Computed values

Tl₂CN₂ [C2/m, No. 12] | hybrid DFT (HSE06) | theoretical min. direct gap 2.91 eV
Ca₃Mg₃Sb₄ [R3m, No. 160] | hybrid DFT (HSE06) | theoretical min. direct gap 1.43 eV
Lu₃AgSiS₇ [P6₃, No. 173] | r2SCANh | theoretical min. direct gap 3.16 eV | crystal density 6.18 g/cm³ | ΔE vs. competing phases 71 meV per atom
SrCdGeS₄ [Ama2, No. 40] | hybrid DFT (HSE06) | theoretical min. direct gap 3.40 eV [experiment: band gap = 2.6 eV (orthorhombic)]